Computed values

Crystal & Case & Functional & Remark & Result \\
\hline
amorphous phase of InGaZnO$_4$ (3 K/ps quench) & Zn atom (bonded to 4 O; 2.99 Å from the defect) at interstitial H (charge +1; as a hydroxyl; nearest metals Zn at 2.4 Å, In at 2.6 Å, In at 2.7 Å, Zn at 2.9 Å and Zn at 3.0 Å) & r2SCAN meta-GGA & such values missed their lab check; a learned potential made the glass & zinc-67 quadrupolar coupling C_Q -8.2 MHz; quadrupolar asymmetry parameter η$_Q$ 0.81 \\
amorphous SiO$_2$ with 4.1×10¹⁴ OH/cm² & reaction O-[C5H13O2Si]* + MoOCl4 → O-MoOCl3* + [C5H13O2Si]Cl at a full inhibitor layer of trimethoxy(propyl)silane (bound by Si(nPr)(OMe)3 + H* → SiC5H13O2* + CH4O; 2.8 per nm²), 1.45 nm² cell, gas at 10 Pa & transition-state theory on HSE06-D3(BJ)//r2SCAN+rVV10 & not checked against measurements; one patch of a glass that a learned potential made; the slab has a lower form; with estimated vibrations & Arrhenius parameter E$_a$ for the rate constant from the adsorbed state at 400 °C 1.96 eV; log10 of the rate constant from the adsorbed state in s⁻¹ at 400 °C -2.9; base-10 logarithm of the reverse rate coefficient in s⁻¹ at 400 °C 2.0; log10 of the reactive sticking coefficient at 400 °C -16.0 \\